Sr3MgAg8 (Cm), neutral Ag vacancy (site 2 of 4), 36-atom cell / r2SCAN / mean outward displacement of first-shell atoms from the defect site: 0.041 Å / max. displacement of host atoms: 0.099 Å
Ca2RhPt3 (R-3m), neutral Pt vacancy, 24-atom cell / r2SCAN / mean outward displacement of first-shell atoms from the defect site: 0.010 Å / max. displacement of host atoms: 0.060 Å
PbBi2S4 (R-3m), neutral Pb-on-Bi antisite defect, 28-atom cell / r2SCAN+rVV10 / mean outward displacement of first-shell atoms from the defect site: 0.067 Å / max. displacement of host atoms: 0.084 Å
MgZn3STe3 (Amm2), neutral S-on-Te antisite (next to 1 Mg and 3 Zn), 32-atom cell / r2SCAN / mean outward displacement of first-shell atoms from the defect site: -0.227 Å / max. displacement of host atoms: 0.280 Å
NaSr2LaS4 (P2/m), neutral S vacancy (next to 1 La, 2 Na and 3 Sr), 32-atom cell / r2SCAN / mean outward displacement of first-shell atoms from the defect site: 0.128 Å / max. displacement of host atoms: 0.195 Å
ScNi4Au (F-43m), neutral Au vacancy, 24-atom cell / r2SCAN / mean outward displacement of first-shell atoms from the defect site: -0.009 Å / max. displacement of host atoms: 0.095 Å
Sc4AgCu2Al (R-3m), neutral Cu-on-Ag antisite defect, 32-atom cell / r2SCAN / mean outward displacement of first-shell atoms from the defect site: -0.074 Å / max. displacement of host atoms: 0.077 Å
Mg2Zn3S4Se (Cm), neutral S vacancy (site 3 of 4), 30-atom cell / HSE06 / mean outward displacement of first-shell atoms from the defect site: -0.206 Å / max. displacement of host atoms: 0.579 Å
V3Al (Fm-3m), neutral Al vacancy, 32-atom cell / r2SCAN / mean outward displacement of first-shell atoms from the defect site: -0.253 Å / max. displacement of host atoms: 0.253 Å
Sr2Zn3SnGe4 (P-4m2), neutral Zn-on-Ge antisite defect (site 1 of 3), 30-atom cell / r2SCAN / mean outward displacement of first-shell atoms from the defect site: -0.026 Å / max. displacement of host atoms: 0.100 Å
Ti4NbMo3C4 (R3m), neutral C vacancy (next to 2 Mo, 1 Nb and 3 Ti), 24-atom cell / r2SCAN / mean outward displacement of first-shell atoms from the defect site: 0.039 Å / max. displacement of host atoms: 0.236 Å
Sc4InAl2N7 (Cm), neutral N vacancy (site 3 of 7), 42-atom cell / r2SCAN / mean outward displacement of first-shell atoms from the defect site: 0.074 Å / max. displacement of host atoms: 0.123 Å
Mn2PtNi5 (Pbam), neutral Pt vacancy, 32-atom cell / PBEsol / mean outward displacement of first-shell atoms from the defect site: -0.061 Å / max. displacement of host atoms: 0.139 Å
Ca3Ag4Al7 (P-1), neutral Ag-on-Al antisite (6-fold site), 28-atom cell / r2SCAN / mean outward displacement of first-shell atoms from the defect site: 0.052 Å / max. displacement of host atoms: 0.100 Å
Cu8In3Sn (P3m1), neutral In-on-Cu antisite defect (site 1 of 4), 36-atom cell / r2SCAN / mean outward displacement of first-shell atoms from the defect site: 0.099 Å / max. displacement of host atoms: 0.124 Å
Y3RuGa3Ge2 (P31m), neutral Y vacancy, 27-atom cell / r2SCAN / mean outward displacement of first-shell atoms from the defect site: -0.044 Å / max. displacement of host atoms: 0.108 Å
CeOsSi3 (I4mm), neutral Ce vacancy, 25-atom cell / r2SCAN / mean outward displacement of first-shell atoms from the defect site: -0.018 Å / max. displacement of host atoms: 0.091 Å
SnSi2 (Pm), neutral Si vacancy (site 3 of 8), 24-atom cell / r2SCAN / mean outward displacement of first-shell atoms from the defect site: -0.134 Å / max. displacement of host atoms: 0.424 Å
Ti3W5 (C2/m), neutral W vacancy (next to 2 Ti and 6 W), 24-atom cell / r2SCAN / mean outward displacement of first-shell atoms from the defect site: -0.073 Å / max. displacement of host atoms: 0.180 Å
Ta3Nb2TiC6 (P-1), neutral Ti-on-Ta antisite defect (site 2 of 2), 24-atom cell / r2SCAN / mean outward displacement of first-shell atoms from the defect site: -0.010 Å / max. displacement of host atoms: 0.021 Å
CdZn2S2Te (P3m1), neutral S vacancy (next to 1 Cd and 3 Zn), 24-atom cell / r2SCAN / mean outward displacement of first-shell atoms from the defect site: -0.013 Å / max. displacement of host atoms: 0.791 Å
W3SnS4Se4 (Pm), neutral Se vacancy (site 1 of 4), 24-atom cell / r2SCAN+rVV10 / mean outward displacement of first-shell atoms from the defect site: -0.049 Å / max. displacement of host atoms: 0.486 Å
HgZn7SeTe7 (Pm), neutral Zn vacancy (site 7 of 7), 32-atom cell / r2SCAN / mean outward displacement of first-shell atoms from the defect site: -0.145 Å / max. displacement of host atoms: 0.304 Å
Hf4AlC2Te (P-6m2), neutral Hf vacancy (site 1 of 2), 32-atom cell / r2SCAN / mean outward displacement of first-shell atoms from the defect site: 0.130 Å / max. displacement of host atoms: 0.163 Å
AgCu2SnSe4 (I-42m), neutral Sn-on-Se antisite defect, 32-atom cell / r2SCAN / mean outward displacement of first-shell atoms from the defect site: 0.224 Å / max. displacement of host atoms: 0.406 Å
tantalum tetrachloride (C2/m), neutral Cl vacancy (site 1 of 3), 40-atom cell / r2SCAN+D3(BJ) / mean outward displacement of first-shell atoms from the defect site: 0.038 Å / max. displacement of host atoms: 0.156 Å
Sr3Pd6Bi2Sb (P-3m1), neutral Sb-on-Bi antisite defect, 36-atom cell / r2SCAN / mean outward displacement of first-shell atoms from the defect site: 0.025 Å / max. displacement of host atoms: 0.105 Å
ordered Ge0.75Si0.25C (P-6m2), neutral Ge vacancy (site 1 of 2), 32-atom cell / r2SCAN+D3(BJ) / mean outward displacement of first-shell atoms from the defect site: -0.022 Å / max. displacement of host atoms: 0.088 Å
Y2IrNi (Fm-3m), neutral Y vacancy, 32-atom cell / r2SCAN / mean outward displacement of first-shell atoms from the defect site: 0.148 Å / max. displacement of host atoms: 0.203 Å
ordered Sc0.625In0.375N (Pmmm), neutral Sc vacancy (site 2 of 2), 32-atom cell / r2SCAN / mean outward displacement of first-shell atoms from the defect site: 0.158 Å / max. displacement of host atoms: 0.172 Å
Sr3AuIn3Ge2 (P31m), neutral Ge vacancy, 27-atom cell / PBEsol / mean outward displacement of first-shell atoms from the defect site: -0.008 Å / max. displacement of host atoms: 0.105 Å
Ga2Al4N3P3 (P3m1), neutral N vacancy (site 1 of 3), 48-atom cell / r2SCAN / mean outward displacement of first-shell atoms from the defect site: -0.018 Å / max. displacement of host atoms: 0.411 Å